[transition-state theory on HSE06-D3(BJ)//r2SCAN+rVV10 with a CCSD(T) cluster correction] β-Si3N4(0001) with a mixed termination of 6.0 OH nm⁻² and 6.0 NH nm⁻², etch step (*N)Si(OH)3 + H2O(g) + H2O(g) → *NH + H2O(g) + Si(OH)4(g) (H2O breaking the last Si-N back bond, with a second H2O as the proton's relay; once the site has reacted with 2 H2O), 1.50 nm² cell (remark: r2SCAN+rVV10 missed its lab check on barriers; a higher saddle may lie on the way; the reference surface relaxed to a lower form; the surface is metastable, as it has a lower form): log10 of the rate constant of crossing the barrier in s⁻¹ (from the adsorbed state, 25 °C) = -24.7, log10 of the rate constant of crossing the barrier in s⁻¹ (from the adsorbed state, 250 °C) = -9.7, log10 of the rate constant of crossing the barrier in s⁻¹ (from the adsorbed state, 600 °C) = -1.8
[transition-state theory on HSE06-D3(BJ)//r2SCAN+rVV10] stepped Si(001)-(2×1) with rebonded SB steps, H-terminated except at the reaction site, reaction SiH3Cl(g) → SiH2Cl* + H* (dissociative adsorption) at the two atoms of the upper terrace's last dimer (bare Si and bare Si), 4.73 nm² cell (remark: r2SCAN+rVV10 missed its lab check on barriers): log10 of the rate constant of crossing the barrier in s⁻¹ (from the adsorbed state, 800 °C) = 9.7, log10 of the rate constant of crossing the barrier in s⁻¹ (from the adsorbed state, 1000 °C) = 9.9
[transition-state theory on HSE06-D3(BJ)//r2SCAN+rVV10] SH,H-co-terminated Ge(100)-(2×1), one SH and one H per dimer, with same-side placement of every SH in the row, etch step (*Ge)2(*GeH)Ge(SH) + HF(g) + HF(g) → (*Ge)(*GeH)GeF(SH) + *GeH + HF(g) (HF breaking the Ge-Ge back bond, with a second HF as the proton's relay), at a site where one Ge atom starts bonded to S at 2.26, Ge at 2.45, Ge at 2.46, Ge at 2.50 Å, 1.28 nm² cell (remark: r2SCAN+rVV10 missed its lab check on barriers): log10 of the rate constant of crossing the barrier in s⁻¹ (from the adsorbed state, 25 °C) = -13.4, log10 of the rate constant of crossing the barrier in s⁻¹ (from the adsorbed state, 250 °C) = -2.2, log10 of the rate constant of crossing the barrier in s⁻¹ (from the adsorbed state, 600 °C) = 3.8
[transition-state theory on HSE06-D3(BJ)//r2SCAN+rVV10 with a ωB97M-V cluster correction] Si0.5Ge0.5(100)-(2×1), with one H on each dimer atom, etch step (*Ge)2(*GeH)Si(OH) + H2O(g) → (*Ge)2Si(OH)2 + *GeH2 (H2O breaking the Si-Ge dimer bond), at the Si that starts bonded to O at 1.66, Ge at 2.39, Ge at 2.39 and Ge at 2.46 Å, whose 2.46 Å bond breaks, 1.22 nm² cell (remark: r2SCAN+rVV10 missed its lab check on barriers; one random arrangement of the alloy): log10 of the rate constant of crossing the barrier in s⁻¹ (from the adsorbed state, 25 °C) = -9.0, log10 of the rate constant of crossing the barrier in s⁻¹ (from the adsorbed state, 250 °C) = -0.1, log10 of the rate constant of crossing the barrier in s⁻¹ (from the adsorbed state, 600 °C) = 4.6
[transition-state theory on rev-vdW-DF2//r2SCAN+rVV10] α-cristobalite SiO2(101) with 4.9 single silanols per nm², etch step (*CH2)SiF(CH3)2 + HF(g) + NH3(g) → *CH3 + NH3(g) + SiF2(CH3)2(g) (HF breaking the last Si-C back bond, with NH3 as the proton's relay), 1.63 nm² cell (remark: r2SCAN+rVV10 missed its lab check on barriers; a higher saddle may lie on the way): log10 of the rate constant of crossing the barrier in s⁻¹ (from the adsorbed state, 25 °C) = -15.7, log10 of the rate constant of crossing the barrier in s⁻¹ (from the adsorbed state, 250 °C) = -3.7, log10 of the rate constant of crossing the barrier in s⁻¹ (from the adsorbed state, 600 °C) = 2.8